First-principles data

| compound | space group | case | functional | remark | result |
|---|---|---|---|---|---|
| (001) tetragonal hafnium germanate surface | I4<sub>1</sub>/a, no. 88 | 5.3 Å thin film | DFT (r2SCAN) | - | calculated band gap 3.76 eV |
| (010) monoclinic SnHfO<sub>4</sub> surface | P2<sub>1</sub>/m, no. 11 | 6.9 Å thin film | revPBE | - | ionization potential 6.64 eV |
| (010) orthorhombic ordered Ga<sub>0.5</sub>Al<sub>0.5</sub>Sb surface | Pmc2<sub>1</sub>, no. 26 | 7.6 Å thin film | DFT-PBE | - | mean distance to the nearest neighbour 2.658 Å; distance between the film's outermost nuclei 5.659 Å; shortest distance between two atoms 2.626 Å |
| Cs3P2Cl9 | P-3m1 | - | DFT (r2SCAN) | doubtful | electron effective mass 0.58 m_e |
| monoclinic NbTaY<sub>2</sub>O<sub>8</sub> | P2, no. 3 | neutral Ta interstitial, periodic cell with 24 atoms | DFT (r2SCAN) | - | net spin moment of the cell 1 μB; largest spin moment on one atom 0.373 μB |
| V3Co | Pm-3n | - | DFT (LDA) | - | density of states within about 0.4 eV of the Fermi level 0.993 states/eV per atom |
| (001) monoclinic KSbS<sub>2</sub> surface | C2/c, no. 15 | 14.8 Å thin film | DFT (LDA) | - | electron affinity 3.71 eV |
| Hf3NbS8 | P2/m | neutral Hf vacancy (site 1 of 3), 24-atom cell | PBE+D3(BJ) | - | density of states within about 0.4 eV of the Fermi level 0.556 states/eV per atom |